V5Ga (Cmmm) by WC => mean density of states in a window of roughly ±0.2 eV centred on E<sub>F</sub> 1.016 states/eV per atom
AlBa<sub>3</sub>O (#221) by PBEsol+D3(BJ) => heat of formation -1.19 eV atom⁻¹
Cr4N (Cmmm), at 5 GPa by DFT-r2SCAN => mean density of states in a window of roughly ±0.2 eV centred on E<sub>F</sub> 1.052 states/eV per atom
AlGaPt<sub>2</sub>Sr (#119) by LAK => mean density of states in a window of roughly ±0.2 eV centred on E<sub>F</sub> 0.420 states/eV per atom
ordered Cd<sub>0.75</sub>Zn<sub>0.25</sub>S<sub>0.75</sub>Te<sub>0.25</sub> (#156), +1.5% biaxial strain in the (0001) plane by BEEF-vdW => average volume per atom 28.0 Å³/atom
Pt<sub>2</sub>B (#58) by r2SCAN+SOC (remark: doubtful: it includes the strain energy of another functional's geometry) => heat of formation -0.24 eV atom⁻¹
GaTi<sub>3</sub> (#194), on the lattice of Ti3Sn by DFT-r2SCAN => average nearest-neighbor distance 2.879 angstrom, average Ga-site bond length (12 nearest neighbors) 2.921 angstrom
AlB3P4 (Cm) by PBEsol on HSE06 bands+SOC (remark: doubtful) => hole mobility μ<sub>h</sub> at 300 K (averaged over directions) 783.3 cm² V⁻¹ s⁻¹, μ<sub>p</sub> (∥ strained plane, avg., 300 K) 362.8 cm² V⁻¹ s⁻¹, μ<sub>p</sub> normal to the strained plane at 300 K 1624 cm² V⁻¹ s⁻¹